NiPd (C2/m, no. 12) / DFT-PBEsol / D(E) averaged from about 0.4 eV below to about 0.4 eV above EF 1.446 states/eV per atom / DOS spin polarization near EF -57.06 % / largest atomic spin magnetic moment 0.818 μB